[GGA-PBEsol] B3Cr2 in Cmcm, +3.6% shear deformation between [100] and [001]: average DOS within approximately ±0.2 eV of the Fermi level = 0.630 states/eV per atom, ΔE vs. the undeformed cell = 7.420 meV per atom, τ = 8.651 GPa
[r²SCAN] arsenic(II) sulfide in P63/mmc, at 4.5 GPa: average DOS within approximately ±0.2 eV of the Fermi level = 0.419 states/eV per atom